Simulation summary

the reaction RuF5* → RuF4* + F* on Ru(0001) precovered with 11.8 F per nm², 1.02 nm² cell; r²SCAN+rVV10//rev-vdW-DF2 (remark: the same calculation in rev-vdW-DF2 missed its lab check on clean surfaces' barriers; an adsorbed state may be short-lived; the barrier may be too high, as the path starts above the reactants' lowest state); activation energy from the adsorbed reactant 0.80 eV
the reaction cyclo[C(CH3)(NCH3)N(CH3)SiH]* → cyclo[C(CH3)(NCH3)N(CH3)Si]* + H* on Ni/Si-terminated NiSi(010) (axes b < a < c); optB88-vdW//rev-vdW-DF2 (remark: the same calculation in rev-vdW-DF2 missed its lab check; only an estimate, as no saddle converged); activation energy from the adsorbed reactant 0.16 eV
cleavage of TiBr₄* into TiBr₃* + Br* on an Al₃Ti(110) slab terminated by Al and pre-covered by 3.6 CH₃CH(CH₂)CH₃ per nm², 1.4 nm² cell; rev-vdW-DF2 (remark: this method missed its lab check on clean surfaces' barriers; the program warned about an electronic state; an adsorbed state may be short-lived; the layer rearranges into a higher form than its reference, and a lower one may exist); activation energy from the adsorbed reactant 1.04 eV
reaction RuCp2* → Ru(cyclo[CCHCHCHCH])(Cp)* + H* on Al-terminated RuAl(100) precovered with 2.5 (Cp) per nm², 1.61 nm² cell; r²SCAN+rVV10//rev-vdW-DF2 (remark: the same calculation in rev-vdW-DF2 missed its lab check on clean surfaces' barriers; the saddle has no imaginary mode on a rigid slab; the barrier may be too low, as DFT didn't follow the whole path; DFT didn't follow the whole path); activation energy from the adsorbed reactant 1.73 eV; transition-state energy referenced to the vapor-phase reactant 1.02 eV
the reaction Ir(CH2CHCH2)(CO)3* → Ir(CH2CHCH2)(CO)2* + CO* on Ir(111) precovered with 3.1 CH2CHCH2 per nm², 1.61 nm² cell; rev-vdW-DF2 (remark: this method missed its lab check on clean surfaces' barriers; a bond is so stretched that an adsorbate may be little more than its pieces; a ligand is bound by another atom than usual); activation energy from the adsorbed reactant 0.14 eV
*MoO₂F₂ → *MoOF₂ + *O on CH₃*-precovered Mo(110), 7.1 CH₃* nm⁻², 1.12 nm² cell; RPBE//rev-vdW-DF2; activation energy from the adsorbed reactant 0.77 eV; transition-state energy referenced to the vapor-phase reactant -0.03 eV
reaction Rh(CH2CHCHCH2)(Cp)* → Rh(cyclo[CCHCHCHCH])(CH2CHCHCH2)* + H* on Rh(111) precovered with 10.2 O per nm², 1.57 nm² cell; r²SCAN+rVV10//rev-vdW-DF2 (remark: the same calculation in rev-vdW-DF2 missed its lab check on clean surfaces' barriers; an adsorbate's ring lies on the surface, and has nearly left its metal; only an estimate, as no saddle converged; the slab's lower magnetic state isn't used); activation energy from the adsorbed reactant 0.82 eV
reaction Cu(P(CH3)3)(acac)* → Cu(CH3C(O)CHC(CH2)O)(P(CH3)3)* + H* on Al/Cu-terminated η2-CuAl(001) (axes b < c < a), acac: acetylacetonate; RPBE//rev-vdW-DF2; activation energy from the adsorbed reactant 0.76 eV; transition-state energy referenced to the vapor-phase reactant -0.57 eV
reaction Sc(acac)3* → Sc(CH3C(O)CHC(CH2)O)(acac)2* + H* on Al/Sc-terminated Al3Sc(111) precovered with 4.9 CH3 per nm², 2.03 nm² cell, acac: acetylacetonate; rev-vdW-DF2 (remark: this method missed its lab check on clean surfaces' barriers); activation energy from the adsorbed reactant 1.12 eV
adsorbed Ta(CH₃)₃Cl₂ splitting into adsorbed Ta(CH₃)₂Cl₂ and adsorbed CH₃ on the Al-terminated (110) facet of Al₃Ta, precovered with 7.2 CH₃ nm⁻², 1.4 nm² cell; RPBE//rev-vdW-DF2 (remark: the layer has a lower arrangement that the search missed; the barrier may be too high, as the path starts above the reactants' lowest state; the layer rearranges into a higher form than its reference, and a lower one may exist; a lower path may have been missed; only an estimate, as no saddle converged; DFT didn't follow the whole path; the reactant is unbound in this method, so this means little); activation energy from the adsorbed reactant 1.77 eV
decomposition of adsorbed SiH₃Br to adsorbed SiH₃ and adsorbed Br on silicon-terminated HfSi(210) (indexed with b < c < a); r²SCAN+rVV10//rev-vdW-DF2 (remark: the same calculation in rev-vdW-DF2 missed its lab check; it probably has a faster way to split); activation energy from the adsorbed reactant 0.54 eV; transition-state energy referenced to the vapor-phase reactant -1.31 eV
the reaction SiFCH3* → CH3* + SiF* on Si/Ti-terminated Ti5Si3(0001); rev-vdW-DF2 (remark: this method missed its lab check; the program warned about an electronic state); activation energy from the adsorbed reactant 1.45 eV
the reaction Co(NO)* → Co* + NO* on Co/Si-terminated CoSi2(110); optB88-vdW//rev-vdW-DF2 (remark: the same calculation in rev-vdW-DF2 missed its lab check); activation energy from the adsorbed reactant 0.50 eV
the reaction Si2H6* → 2 SiH3* on Si-terminated tetragonal WSi2(112) precovered with 14.5 Si per nm², 1.24 nm² cell; rev-vdW-DF2 (remark: this method missed its lab check on clean surfaces' barriers; the surface itself rearranges; the layer rearranges into a lower form than its reference; an adsorbed state may be short-lived; the search may have missed a lower arrangement of the layer); activation energy from the adsorbed reactant 1.01 eV
the reaction RhCl(CO)* → RhCl* + CO* on Al/Rh-terminated RhAl(110) precovered with 4.0 Cl per nm², 1.01 nm² cell; r²SCAN+rVV10//rev-vdW-DF2 (remark: the same calculation in rev-vdW-DF2 missed its lab check on clean surfaces' barriers; the layer rearranges into a higher form than its reference, and a lower one may exist; the barrier may be too high, as the path starts above the reactants' lowest state); activation energy from the adsorbed reactant 1.00 eV
reaction Al(Me-amd)* → Al* + Me-amd* on Al-terminated Ni2Al3(10-11), Me-amd: N,N'-dimethylacetamidinate; r²SCAN+rVV10//rev-vdW-DF2 (remark: the same calculation in rev-vdW-DF2 missed its lab check); activation energy from the adsorbed reactant 0.81 eV
reaction Sc(MeCp)2* → Sc(MeCp)* + (MeCp)* on Sc/Si-terminated ScSi(010) (axes c < a < b); RPBE//rev-vdW-DF2 (remark: a much lower path may exist; DFT didn't follow the whole path); activation energy from the adsorbed reactant 1.29 eV
decomposition of MoF₆* to MoF₅* + F* over silicon-terminated Mo₃Si(110) with preadsorbed iodine (5.2 atoms/nm²), 1.35 nm² cell; RPBE//rev-vdW-DF2; activation energy from the adsorbed reactant 0.21 eV
the reaction AlH(N(CH3)3)* → AlH* + N(CH3)3* on Al-terminated D023-ZrAl3(110); RPBE//rev-vdW-DF2; activation energy from the adsorbed reactant 0.53 eV
ZrF₂* ⟶ ZrF* + F* on the Si-terminated ZrSi₂(021) surface (c < a < b); rev-vdW-DF2 (remark: this method missed its lab check); activation energy from the adsorbed reactant 0.83 eV
the reaction AlH2(dmap)* → AlH(dmap)* + H* on Al-terminated NiAl(100), dmap: 1-dimethylamino-2-propoxide; RPBE//rev-vdW-DF2; activation energy from the adsorbed reactant 0.53 eV; transition-state energy referenced to the vapor-phase reactant -1.49 eV
Hf(NH₂)Br(a) → HfBr(a) + NH₂(a), HfN(100), Hf/N termination; optB88-vdW//rev-vdW-DF2 (remark: the same calculation in rev-vdW-DF2 missed its lab check); activation energy from the adsorbed reactant 1.52 eV
reaction Co(iPr-amd)2* → Co(CH3CH(CH2)NC(CH3)NCH(CH3)CH3)(iPr-amd)* + H* on Co/Si-terminated CoSi(100) precovered with 5.1 Cl per nm², 1.56 nm² cell, iPr-amd: N,N'-diisopropylacetamidinate; RPBE//rev-vdW-DF2 (remark: includes a transfer of charge that depends on the cell, and is probably overstated; the surface itself rearranges; the layer rearranges into a higher form than its reference, and a lower one may exist; may be bound too weakly, as this method favours another spin); activation energy from the adsorbed reactant 5.56 eV
reaction Al(CH3)2Cl* → Al(CH3)2* + Cl* on Al-terminated θ-CuAl2(001) precovered with 2.2 Me-amd per nm², 1.83 nm² cell, Me-amd: N,N'-dimethylacetamidinate; RPBE//rev-vdW-DF2 (remark: the layer rearranges into a lower form than its reference; the layer has a lower arrangement that the search missed; counts from the reactant's rearranged layer; the top may be too high, as its layer is in a higher form than the reactant's); activation energy from the adsorbed reactant 0.44 eV